Simulation summary

| Compound | Symmetry | Case | Method | Remark | Result | expt. |
|---|---|---|---|---|---|---|
| monoclinic Co3 Cr2 H6 | C2/m | - | DFT (r2SCAN) | - | density 6.35 g/cm3; ΔE vs. competing phases 113 meV/atom; cohesive energy (E$_{coh}$) 3.09 eV atom⁻¹; density of states at the Fermi level 0.27 per eV per atom | - |
| tetragonal Be1 In2 O4 | I4/mmm | no spin | DFT (r2SCAN) | - | density 7.38 g/cm3; cohesive energy (E$_{coh}$) 4.57 eV atom⁻¹ | - |
| rhombohedral Fe6 Mo1 Ti2(0001) | R$\bar{3}$m | - | DFT (r2SCAN) | - | E$_{vac}$ − E$_{F}$ 3.40 eV | - |
| CdIn2PbAs4 | I-42m | - | r2SCAN+rVV10 | - | bulk modulus 55 GPa | - |
| monoclinic RbPO$_{3}$ (rubidium polyphosphate) | P2$_{1}$/c | - | an optimally tuned hybrid (PBE-based, with a spin-orbit correction) | - | offset of the lowest direct gap above the band gap, calculated with the optimally tuned hybrid 0.00 eV | - |
| Ca2PbTe3 | Immm | light: 638, lifetime: 1, gap: G0W0, bands: semilocal | a photovoltaic cell's simulation (drift-diffusion, with G0W0's gap and AMSET on r2SCAN's bands) | - | laser power converter efficiency at a wavelength of 638 nm 0.00 % | - |
| cubic Ni8 Rh8 Sc6 Si7(210) | Fm$\bar{3}$m | no spin | DFT (r2SCAN) | - | E$_{surf}$ 2.15 J/m² | - |
| orthorhombic Co2 Ge1 Sn2 | Fmmm | - | DFT (r2SCAN) | - | density 8.81 g/cm3; ΔE vs. competing phases 94 meV/atom; cohesive energy (E$_{coh}$) 3.92 eV atom⁻¹; density of states at the Fermi level 0.30 per eV per atom | - |
| tetragonal B3 Cr1 Mn4 | I4/mcm | - | DFT (r2SCAN) | - | cell volume per atom 9.3 Å³ per atom | - |
| tetragonal Fe1 Mn1 | P4/mmm | - | DFT (r2SCAN) | - | bulk modulus 123 GPa | - |
| monoclinic Co2 Fe1 Ru1 S5 | C2/m | - | r2SCAN+rVV10 | - | magnetic moment 0.06 Bohr magnetons per atom | - |
| Bi3O2SeSCl | P4/nmm | - | r2SCAN+rVV10 | - | bulk modulus 66 GPa | - |
| tetragonal Cr1 F8 Ti1 | P4$_{1}$2$_{1}$2 | - | r2SCAN+U+rVV10 | - | theoretical direct band gap 1.58 eV | - |
| YMgCo2 | P2/m | - | DFT (r2SCAN) | - | formation energy from the elements -0.10 eV atom⁻¹ | - |
| orthorhombic Bi1 Fe3 O6 | Pna2$_{1}$ | - | r2SCAN+U+rVV10 | - | maximum local magnetic moment 3.92 μB; saturation magnetization 0.00 T; energy gain of the FM state over the most stable alternative spin configuration -193 meV per magnetic atom | - |
| Y2MoO7 | P-1 | - | r2SCAN+rVV10 | - | magnetic moment 0.00 Bohr magnetons per atom | - |
| rhombohedral Al1 Mn1 O4 Sc1 | R3m | - | r2SCAN+U | - | bulk modulus 179 GPa | - |
| trigonal Ge3 N4 W1 | P$\bar{3}$m1 | - | DFT (r2SCAN) | - | formation energy from the elements -0.25 eV atom⁻¹ | - |
| cubic Al1 Hg1 Sc1 | F$\bar{4}$3m | - | SCAN | - | magnetic moment 0.00 Bohr magnetons per atom | - |
| orthorhombic As1 N3 Zn2 | Imm2 | - | hybrid DFT (HSE06) | - | theoretical band gap 1.66 eV | - |
| tetragonal I2 O1 V2 | I4/mmm | - | r2SCAN+rVV10 | - | maximum local magnetic moment 1.95 μB; saturation magnetization 0.00 T; energy gain of the FM state over the most stable alternative spin configuration -348 meV per magnetic atom | - |
| tetragonal Ga1 O4 Ru1 | P$\bar{4}$2$_{1}$m | - | hybrid DFT (HSE06) | - | magnetic moment 0.00 Bohr magnetons per atom | - |
| orthorhombic Al1 Cu2 Fe1 O5 | Cmcm | - | r2SCAN+U | - | cell volume per atom 10.4 Å³ per atom | - |
| monoclinic Co1 Cu2 O5 Sc1 | Pc | - | r2SCAN+U | - | cell volume per atom 10.8 Å³ per atom | - |
| cubic Mn2 Nb1(100) | Fd$\bar{3}$m | - | r2SCAN+rVV10 | - | E$_{surf}$ 2.84 J/m² | - |
| hexagonal C1 Mn1 Ta2 | P6$_{3}$/mmc | - | DFT (r2SCAN) | the magnetic order is undecided | magnetic moment 0.90 Bohr magnetons per atom | - |
| orthorhombic Mo13 Ti3(013) | Amm2 | - | DFT (r2SCAN) | - | E$_{surf}$ 3.18 J/m² | - |
| tetragonal BaO (baria) | P4$_{2}$/mmc | - | an optimally tuned hybrid with spin-orbit coupling | - | theoretical band gap 3.41 eV | BaO (cubic, Fm-3m): band gap = 3.8 eV (300 K) |
| CuAuSe2 | C2/m | - | r2SCAN+rVV10 | - | cell volume per atom 19.6 Å³ per atom | - |
| tetragonal Fe$_{2}$SiO$_{4}$ (iron(II) orthosilicate) | I$\bar{4}$2d | - | DFT (r2SCAN) | - | maximum local magnetic moment 3.29 μB; saturation magnetization 0.00 T; energy gain of the FM state over the most stable alternative spin configuration -11 meV per magnetic atom | Fe2SiO4 (fayalite, Pnma): ordered moment = 3.88 μB (for Fe, 10 K, M1 site, canted, neutron diffraction) |
| tetragonal Cr1 O6 Ti2 | P$\bar{4}$2$_{1}$m | - | r2SCAN+U | the magnetic order is undecided | magnetic moment 0.22 Bohr magnetons per atom | - |
| triclinic Be1 Mg2 N6 Si3 | P1 | - | G0W0 with the Bethe-Salpeter equation (from r2SCAN) | estimated for the indirect exciton, with the direct one at 6.57 eV | theoretical optical bandgap at the G0W0/BSE level 6.33 eV | - |